Cu2PSe4 [I-42m]
functional: r2SCAN meta-GGA
magnetic moment: 0.00 μB per atom

tetragonal BaMoO4
functional: an estimate of Ce³⁺'s light (r2SCAN+U ΔSCF and a learned potential's force constants)
estimated Stokes shift of Ce³⁺: 0.51 eV
estimated width of each of Ce³⁺'s two emission bands at 300 K: 310 meV

Li5PtZn2 [Pbam]
functional: r2SCAN meta-GGA
formation energy: -0.32 eV per atom

La2GeS [I41/amd], (100) facet
functional: r2SCAN+rVV10
work function: 3.27 eV

Ni2Ir [Immm], (101) surface
functional: r2SCAN+rVV10
surface energy: 2.54 J/m²

La9Sb5O5 [P4/n], (001) facet
functional: RPBE
adsorption energy of N by RPBE: -0.09 eV

Sc10Ga3Sb3 [Pmm2]
functional: r2SCAN meta-GGA
bulk modulus: 80 GPa

DyBiBr6 [C2]
functional: HSE06 hybrid DFT
remark: 4f levels left out
calculated band gap: 4.39 eV

CuCdIn4 [I422]
functional: r2SCAN+rVV10
bulk modulus: 59 GPa

MoGaSi [Cmcm], (111) surface
functional: r2SCAN meta-GGA
work function: 4.52 eV

pyrochlore Y2Hf2O7
functional: r2SCAN meta-GGA
calculated band gap: 3.79 eV

U2Al3Si [R-3m]
functional: r2SCAN meta-GGA
states at Fermi level: 0.557 per eV per atom